Computed values

IrCuK₂H₆ (P-3m1) by HSE06 hybrid DFT (remark: doubtful) -> direction-averaged hole mass mh (harmonic mean) 1.650 m₀